optB88-vdW on rev-vdW-DF2 geometries gives an ordered monolayer of the alkyne C20H38 (R-C≡CH → RCC* + ½ H2, R = octadecyl) on pristine Ta(110) (areal density 4.35 nm⁻², 1-molecule supercell) (remark: not checked against measurements) a reaction energy per molecule relative to the uncoated surface and gas-phase molecules (negative = favorable) of -5.83 eV. rev-vdW-DF2 predicts that an ordered monolayer of the carboxylic acid C3H6O2 (R-COOH → RCOO* + H*, R = ethyl, H* on a surface anion) on clean AlN(10-10) (areal density 4.32 nm⁻², 2-molecule supercell) (remark: not checked against measurements) has a reaction energy per molecule relative to the uncoated surface and gas-phase molecules (negative = favorable) of -4.12 eV and a grafting energy per unit area from the vapour onto the ungrafted surface (negative = favourable) of -17.8 eV/nm². r²SCAN+rVV10 on rev-vdW-DF2 geometries gives an ordered monolayer of the carboxylic acid C19H38O2 (R-COOH → RCOO* + ½ H2, R = octadecyl) on bare CoSi2(111), ending in a Si-Co-Si trilayer (3.28 molecules per nm², 2 per cell) (remark: not checked against measurements) a reaction energy per molecule relative to the uncoated surface and gas-phase molecules (negative = favorable) of -2.60 eV and a substrate work function before coating of 5.34 eV. optB88-vdW on rev-vdW-DF2 geometries predicts that an ordered monolayer of the carboxylic acid C7H5F9O2 (R-COOH → RCOO* + ½ H2, R = 1H,1H,2H,2H-perfluorohexyl) on clean TiN(100) (areal density 3.2 nm⁻², 2-molecule supercell) (remark: not checked against measurements) has a reaction energy per molecule relative to the uncoated surface and gas-phase molecules (negative = favorable) of -3.04 eV. r²SCAN+rVV10 on rev-vdW-DF2 geometries predicts that an ordered monolayer of the sulfonic acid C8H18O3S (R-SO3H → RSO3* + H*, R = octyl, H* on a surface anion) on clean β-Ga2O3(010) (areal density 1.46 nm⁻², 1-molecule supercell) (remark: not checked against measurements; the uncoated surface has a lower, rebuilt form) has a reaction energy per molecule relative to the uncoated surface and gas-phase molecules (negative = favorable) of -4.62 eV. r²SCAN+rVV10 on rev-vdW-DF2 geometries predicts that an ordered monolayer of the aminosilane C11H19NSi (O-H* + R-SiMe2(NMe2) → O-SiMe2R* + HNMe2, R = benzyl) on OH-terminated α-quartz SiO2(0001) with 9.7 geminal OH groups per nm² (areal density 3.25 nm⁻², 2-molecule supercell) (remark: not checked against measurements) has a reaction energy per molecule relative to the uncoated surface and gas-phase molecules (negative = favorable) of -0.55 eV. r²SCAN+rVV10 on rev-vdW-DF2 geometries gives an ordered monolayer of the alkene C20H40 (Ge-H* + R-CH=CH2 → Ge-CH2CH2R*, R = octadecyl) on H-passivated Ge(111) surface with one H per top-layer Ge (areal density 3.61 nm⁻², 1-molecule supercell) (remark: not checked against measurements) a reaction energy per molecule relative to the uncoated surface and gas-phase molecules (negative = favorable) of -2.94 eV. BEEF-vdW on rev-vdW-DF2 geometries gives an ordered monolayer of the sulfonic acid C18H38O3S (R-SO3H → RSO3* + ½ H2, R = octadecyl) on pristine Au(111) (areal density 3.43 nm⁻², 1-molecule supercell) (remark: not checked against measurements; without the herringbone reconstruction) a reaction energy per molecule relative to the uncoated surface and gas-phase molecules (negative = favorable) of -1.01 eV and a substrate work function before coating of 5.34 eV. rev-vdW-DF2 gives an ordered monolayer of the alkyne C20H38 (C-H* + R-C≡CH → C-CH=CHR*, R = octadecyl) on H-terminated diamond(111), with one H on each top C atom (areal density 4.56 nm⁻², 1-molecule supercell) (remark: not checked against measurements) a reaction energy per molecule relative to the uncoated surface and gas-phase molecules (negative = favorable) of -2.67 eV and a grafting energy per unit area from the vapour onto the ungrafted surface (negative = favourable) of -12.2 eV/nm². optB88-vdW on rev-vdW-DF2 geometries gives an ordered monolayer of the sulfonic acid C4H10O3S (R-SO3H → RSO3* + H*, R = butyl, H* on a surface anion) on clean GaN(10-10) (areal density 3.04 nm⁻², 1-molecule supercell) (remark: not checked against measurements) a reaction energy per molecule relative to the uncoated surface and gas-phase molecules (negative = favorable) of -4.39 eV. BEEF-vdW on rev-vdW-DF2 geometries predicts that an ordered monolayer of the phosphonic acid C10H6F17O3P (R-PO(OH)2 → RPO3H* + H*, R = 1H,1H,2H,2H-perfluorodecyl, H* on a surface anion) on unpassivated (110) face of rutile-structured SnO2 (areal density 3.11 nm⁻², 2-molecule supercell) (remark: not checked against measurements; sensitive to the slab's thickness; a proton has passed between the heads, so the equation gives their average form) has a reaction energy per molecule relative to the uncoated surface and gas-phase molecules (negative = favorable) of -3.43 eV. BEEF-vdW on rev-vdW-DF2 geometries predicts that an ordered monolayer of the alkyne C12H5F17 (R-C≡CH → RCC* + ½ H2, R = 1H,1H,2H,2H-perfluorodecyl) on bare Pt(111) (3.75 molecules per nm², 1 per cell) (remark: not checked against measurements) has a reaction energy per molecule relative to the uncoated surface and gas-phase molecules (negative = favorable) of -1.49 eV and a substrate work function before coating of 5.91 eV. optB88-vdW on rev-vdW-DF2 geometries gives an ordered monolayer of the phosphonic acid C7H9O3P (R-PO(OH)2 → RPO3H* + ½ H2, R = benzyl) on bare Ir(111) (4.49 molecules per nm², 2 per cell) (remark: not checked against measurements; a thicker slab probably binds a little more strongly) a reaction energy per molecule relative to the uncoated surface and gas-phase molecules (negative = favorable) of -1.74 eV. optB88-vdW on rev-vdW-DF2 geometries predicts that an ordered monolayer of the thiol C10H5F17S (R-SH → RS* + ½ H2, R = 1H,1H,2H,2H-perfluorodecyl) on bare Al(111) (2.9 molecules per nm², 1 per cell) (remark: not checked against measurements; a thicker slab binds a little more weakly) has a reaction energy per molecule relative to the uncoated surface and gas-phase molecules (negative = favorable) of -2.32 eV. BEEF-vdW on rev-vdW-DF2 geometries gives an ordered monolayer of the silanetriol C11H26O4Si (O-H* + R-Si(OH)3 → O-Si(OH)2R* + H2O, R = 11-hydroxyundecyl) on 4H-SiC(0001), with one OH on each top Si atom (4.07 molecules per nm², 1 per cell) (remark: not checked against measurements; on the hexagonally stacked one of this polytype's two terraces; the silanes aren't cross-linked) a reaction energy per molecule relative to the uncoated surface and gas-phase molecules (negative = favorable) of -0.71 eV. BEEF-vdW on rev-vdW-DF2 geometries gives an ordered monolayer of the phosphonic acid C11H26NO3P (R-PO(OH)2 → RPO3H* + ½ H2, R = 11-aminoundecyl) on bare Rh(111) (4.6 molecules per nm², 2 per cell) (remark: not checked against measurements) a reaction energy per molecule relative to the uncoated surface and gas-phase molecules (negative = favorable) of -1.78 eV and a substrate work function before coating of 5.36 eV. rev-vdW-DF2 gives an ordered monolayer of the carboxylic acid C19H38O2 (R-COOH → RCOO* + ½ H2, R = octadecyl) on bare β-Mo2N(001) (5.54 molecules per nm², 1 per cell) (remark: not checked against measurements; r2SCAN+rVV10's magnetism here may be an artefact; the uncoated surface has a lower, rebuilt form) a reaction energy per molecule relative to the uncoated surface and gas-phase molecules (negative = favorable) of -3.80 eV and a grafting energy per unit area from the vapour onto the ungrafted surface (negative = favourable) of -21.1 eV/nm². BEEF-vdW on rev-vdW-DF2 geometries gives an ordered monolayer of the phosphonic acid C12H27O3P (R-PO(OH)2 → RPO3H* + ½ H2, R = dodecyl) on pristine Ti(0001) (areal density 3.37 nm⁻², 1-molecule supercell) (remark: not checked against measurements; r2SCAN+rVV10's magnetism here may be an artefact; without spin, though the layer may be magnetic) a reaction energy per molecule relative to the uncoated surface and gas-phase molecules (negative = favorable) of -4.25 eV. rev-vdW-DF2 gives an ordered monolayer of the phosphonic acid C10H6F17O3P (R-PO(OH)2 → RPO3* + H2, R = 1H,1H,2H,2H-perfluorodecyl) on clean NiAl(110) (areal density 3.46 nm⁻², 2-molecule supercell) (remark: not checked against measurements) a reaction energy per molecule relative to the uncoated surface and gas-phase molecules (negative = favorable) of -2.82 eV, a grafting energy per unit area from the vapour onto the ungrafted surface (negative = favourable) of -9.8 eV/nm² and a substrate work function before coating of 4.92 eV. BEEF-vdW on rev-vdW-DF2 geometries predicts that an ordered monolayer of the phosphonic acid C10H6F17O3P (R-PO(OH)2 → RPO3H* + ½ H2, R = 1H,1H,2H,2H-perfluorodecyl) on pristine Ru(0001) (areal density 2.65 nm⁻², 1-molecule supercell) (remark: not checked against measurements) has a reaction energy per molecule relative to the uncoated surface and gas-phase molecules (negative = favorable) of -2.16 eV and a substrate work function before coating of 5.24 eV. r²SCAN+rVV10 on rev-vdW-DF2 geometries gives an ordered monolayer of the amine C4H11N (R-NH2 → RNH2*, R = butyl) on bare MgO(100) (3.79 molecules per nm², 1 per cell) (remark: not checked against measurements) a reaction energy per molecule relative to the uncoated surface and gas-phase molecules (negative = favorable) of -0.93 eV. BEEF-vdW on rev-vdW-DF2 geometries predicts that an ordered monolayer of the phosphonic acid C18H39O3P (R-PO(OH)2 → RPO3H* + H*, R = octadecyl, H* on a surface anion) on bare m-ZrO2(001) surface (areal density 3.73 nm⁻², 1-molecule supercell) (remark: not checked against measurements; the surface may rebuild to a lower form; includes a rearrangement of the surface) has a reaction energy per molecule relative to the uncoated surface and gas-phase molecules (negative = favorable) of -3.63 eV. optB88-vdW on rev-vdW-DF2 geometries gives an ordered monolayer of the phosphonic acid C10H6F17O3P (R-PO(OH)2 → RPO3H* + H*, R = 1H,1H,2H,2H-perfluorodecyl, H* on a surface anion) on bare tetragonal SrTiO3(001), SrO-ended (areal density 3.3 nm⁻², 1-molecule supercell) (remark: not checked against measurements; protons moved, so the layer isn't quite the equation's product; includes a rearrangement of the surface) a reaction energy per molecule relative to the uncoated surface and gas-phase molecules (negative = favorable) of -4.32 eV. rev-vdW-DF2 predicts that an ordered monolayer of the thiol C18H38S (R-SH → RS* + H*, R = octadecyl, H* on a surface anion) on bare α-Al2O3(0001) (5.11 molecules per nm², 1 per cell) (remark: not checked against measurements) has a reaction energy per molecule relative to the uncoated surface and gas-phase molecules (negative = favorable) of -2.78 eV and a grafting energy per unit area from the vapour onto the ungrafted surface (negative = favourable) of -14.2 eV/nm².